Calculated properties

According to DFT-r2SCAN, NiTa3S6 (P6322) has a calculated band-gap energy of 0.00 eV. As measured, it has a band gap of 0 eV (metallic, no gap).

At the r2SCAN+rVV10 level, trigonal rubidium sodium arsenide RbNa5As2 (P-3m1, No. 164) shows a net magnetization of 0.00 μB per atom.